Computed values

Formula; Space group; Case; Functional; Result
Au6Cu7 intermetallic; #166; Ag on the Au site (AgAu) (16-fold site), on 1 of 24 sublattice sites; PBEsol; electronic DOS in a window of about ±0.4 eV centered on the Fermi energy 0.312 states/eV per atom
titanium tantalum vanadium silicide TiTa2VSi8; #5; neutral Si vacancy (Vac_Si) (next to 4 Si, 2 Ta and 2 V), supercell of 36 atoms; r²SCAN; electronic DOS in a window of about ±0.4 eV centered on the Fermi energy 0.381 states/eV per atom
Be7FeCu8 intermetallic; #227; widely separated impurity pair; PBEsol; "electronic DOS in a window of about ±0.4 eV centered on the Fermi energy 0.393 states/eV per atom; spin polarization P close to the Fermi level -33.28 %; total magnetic moment per cell 3.559 μB; largest single-site spin moment (m_max) 1.920 μB"
Hf2RuAl3 intermetallic; #166; neutral Al vacancy (VAl), supercell of 24 atoms; HSE06; electronic DOS in a window of about ±0.4 eV centered on the Fermi energy 0.616 states/eV per atom